monoclinic HfO2 (P2_1/c), Mg_{Hf}-V_{O}, O site, CN = 3 (Hf), d_avg = 2.08 Å, M = 0 μB (q = 0), 1 μB (q = -1), metastable at q = 0 | HSE (remark: from an extrapolated curve; such barriers missed their lab check, and real ones can be far lower) | electron capture barrier Eb (classical, CCD, initial charge state q = 0) 0.00 eV
α-quartz SiO2, C_{Si}-V_{O}, μ_tot(q = +1) = 1 μB, μ_tot(q = 0) = 0 μB, q = 0 in a metastable atomic configuration | HSE (remark: one charge is never the lowest (negative U); one vibration describes it poorly; such barriers missed their lab check, and real ones can be far lower) | classical barrier for hole capture at charge state 0 (configuration-coordinate diagram) 0.00 eV | Eb (Marcus), hole capture, q = 0 0.00 eV